We ran r²SCAN+rVV10 on In2Al4N5As in P1, triclinic (remark: doubtful: it includes the strain energy of another functional's geometry) and found that its energy of mixing from In6N5As and Al6N5As in the P31m structure is 19.77 meV/atom.

We ran r²SCAN+rVV10 on In4Al2N5As in Cm, monoclinic (remark: doubtful: it includes the strain energy of another functional's geometry) and found that its energy of mixing from In6N5As and Al6N5As in the P31m structure is 31.97 meV/atom.